Computed values

Q: What does r2SCAN give for Ga2Sn (I4/mmm)?
A: The nearest neighbours (Ga–Ga) is 2.85 Å and the nearest neighbours (Ga–Sn) is 3.15 Å.

Task: estimate the r2SCAN result for Mg16InAl12 (#217).
Answer: nearest neighbours (Al–Al) 2.72 Å, nearest neighbours (Mg–Al) 2.88 Å, nearest neighbours (Mg–Mg) 3.04 Å and nearest neighbours (Mg–In) 3.11 Å